DFT results

compound & space group & system & functional & result & experiment \\
\hline
Ca2NBr & R-3m & - & DFT-r2SCAN & mass density 3.55 g cm⁻³; formation energy with respect to competing phases -126 meV/atom; cohesive energy of the solid 4.21 eV atom⁻¹ & - \\
Sr2BN2Cl & Pnma & - & DFT-r2SCAN & mass density 3.46 g cm⁻³; formation energy with respect to competing phases -33 meV/atom; cohesive energy of the solid 5.15 eV atom⁻¹ & Sr2BN2Cl (orthorhombic): density = 3.48 g/cm³ (X-ray density) \\
LaBO3 & Pnma & - & DFT-r2SCAN & mass density 5.30 g cm⁻³; formation energy with respect to competing phases -69 meV/atom; cohesive energy of the solid 7.07 eV atom⁻¹ & LaBO3 (high-temperature monoclinic, P21/m): density = 5.12 g/cm³ (X-ray density) \\
magnesium cobalt fluoride (MgCoF6) & R-3m & spin-restricted & r2SCAN+U & mass density 4.04 g cm⁻³; density of states at the Fermi level 0.682 per eV per atom & - \\
lithium nitrate & R-3c & - & r2SCAN+rVV10 & mass density 2.48 g cm⁻³; formation energy with respect to competing phases -278 meV/atom; cohesive energy of the solid 4.08 eV atom⁻¹ & density = 2.38 g/cm³ (given as specific gravity) \\
ScAuGe & P63mc & - & DFT (LDA) & mass density 9.85 g cm⁻³; formation energy with respect to competing phases -43 meV/atom; density of states at the Fermi level 0.21 per eV per atom & - \\
Y3Ni6Al2 & Im-3m & - & DFT-r2SCAN & mass density 6.38 g cm⁻³; formation energy with respect to competing phases -14 meV/atom; cohesive energy of the solid 4.84 eV atom⁻¹; density of states at the Fermi level 0.55 per eV per atom & - \\
La-Mg-Ga compound LaMgGa & P-62m & - & r2SCAN+rVV10 & mass density 5.09 g cm⁻³; formation energy with respect to competing phases -45 meV/atom; cohesive energy of the solid 3.57 eV atom⁻¹; density of states at the Fermi level 0.16 per eV per atom & - \\
barium silver selenide (BaAg2Se2) & P-3m1 & - & r2SCAN+rVV10 & mass density 6.48 g cm⁻³; formation energy with respect to competing phases 18 meV/atom; cohesive energy of the solid 3.82 eV atom⁻¹ & - \\
C2H9P2O6N & P-1 & - & r2SCAN+rVV10 & mass density 1.96 g cm⁻³; formation energy with respect to competing phases 76 meV/atom; cohesive energy of the solid 4.34 eV atom⁻¹ & - \\
lithium manganese tungsten oxide (Li2MnWO6) & R3 & - & r2SCAN+U & mass density 6.13 g cm⁻³; formation energy with respect to competing phases 55 meV/atom & - \\
ε-dititanium nitride & - & - & DFT-r2SCAN & mass density 4.95 g cm⁻³; formation energy with respect to competing phases -52 meV/atom; cohesive energy of the solid 6.18 eV atom⁻¹; density of states at the Fermi level 0.45 per eV per atom & density = 4.91 g/cm³ (X-ray density) \\
Cu6CrO8 & P-1 & - & DFT-r2SCAN & mass density 6.00 g cm⁻³; formation energy with respect to competing phases 86 meV/atom; cohesive energy of the solid 4.27 eV atom⁻¹ & - \\
Na5IO6 & C2/m & - & DFT-r2SCAN & mass density 3.83 g cm⁻³; formation energy with respect to competing phases -195 meV/atom; cohesive energy of the solid 3.44 eV atom⁻¹ & - \\
Ca5Y3Se8 & R-3m & - & r2SCAN+rVV10 & mass density 4.62 g cm⁻³; formation energy with respect to competing phases 15 meV/atom; cohesive energy of the solid 5.07 eV atom⁻¹; density of states at the Fermi level 0.33 per eV per atom & - \\
NaAlSiO4 & P21/m & - & DFT-r2SCAN & mass density 3.24 g cm⁻³; cohesive energy of the solid 5.80 eV atom⁻¹ & NaAlSiO4 (low nepheline, hexagonal, P63): density = 2.62 g/cm³ (293 K) \\
Nb-Ga compound Nb5Ga3 & I4/mcm & - & DFT-r2SCAN & mass density 8.32 g cm⁻³; formation energy with respect to competing phases 10 meV/atom; cohesive energy of the solid 5.50 eV atom⁻¹; density of states at the Fermi level 0.52 per eV per atom & - \\
scandium niobium oxide (ScNb2O6) & P21/c & - & DFT-r2SCAN & mass density 5.08 g cm⁻³; formation energy with respect to competing phases 46 meV/atom; cohesive energy of the solid 6.90 eV atom⁻¹; density of states at the Fermi level 0.33 per eV per atom & - \\
Li-La-Co compound Li2La2Co15 & R-3m & - & DFT-r2SCAN & mass density 7.66 g cm⁻³; formation energy with respect to competing phases 43 meV/atom; cohesive energy of the solid 4.28 eV atom⁻¹; density of states at the Fermi level 0.77 per eV per atom & - \\
zinc-blende GeSi & F-43m & - & DFT-r2SCAN & mass density 3.92 g cm⁻³; formation energy with respect to competing phases 12 meV/atom & - \\
gadolinium thallium carbide (Gd3TlC) & Pm-3m & - & DFT-r2SCAN & mass density 9.29 g cm⁻³; formation energy with respect to competing phases -91 meV/atom; cohesive energy of the solid 4.86 eV atom⁻¹; density of states at the Fermi level 0.06 per eV per atom & - \\
Ba2SnSe3F2 & Pnma & - & r2SCAN+rVV10 & mass density 5.48 g cm⁻³; formation energy with respect to competing phases -55 meV/atom; cohesive energy of the solid 4.66 eV atom⁻¹ & - \\
Cs3Co2F9 & C2/c & - & r2SCAN+U & mass density 4.52 g cm⁻³; formation energy with respect to competing phases 10 meV/atom & - \\
Y4ZnSe3 & I4/mmm & - & DFT-r2SCAN & mass density 5.63 g cm⁻³; formation energy with respect to competing phases 13 meV/atom; cohesive energy of the solid 4.83 eV atom⁻¹; density of states at the Fermi level 0.34 per eV per atom & - \\